DFT results

Compound; Symmetry; System; Method; Remark; Result
Zr8NO2; P-3m1, trigonal; -; HSE06; doubtful: it includes the strain energy of another functional's geometry; formation energy per atom -1.34 eV atom⁻¹
CuLaBaS3; Pnma, orthorhombic; Zn on the Cu site, 1 in 8; PET-MAD-S 1.6+D3(BJ) (machine-learned potential); -; energy of substitution -0.18 eV
Al3PdIr2Zr3 (10-10) surface; P-62m, hexagonal; 18.5 Å film; BEEF-vdW; -; density of electronic states g(E) within roughly 0.2 eV on either side of the Fermi level 0.625 states/eV per atom
ordered PtSe1.5Te0.5; P21/m, monoclinic; atomically thin sheet, 1 layer; HSE06+D3(BJ); -; computed lowest direct bandgap 1.295 eV
Pr2BiO2; I4/mmm; -; SevenNet-0 (machine-learned potential); -; mean atomic volume 23.3 Å³/atom
HgMg2S3; Fdd2, orthorhombic; -; PBEsol; -; formation energy per atom -1.01 eV atom⁻¹
Cr4Mo3 (110) surface; I4/mmm, tetragonal; 6.3 Å film; LDA; -; WF 4.66 eV
RhAgF4; Cmmm, orthorhombic; Pd on the Rh site, 25% Pd; r2SCAN+rVV10; -; "computed largest eigenvalue gap in the neighborhood of the Fermi level 0.286 eV; computed electronic gap between occupied and empty levels 0.000 eV"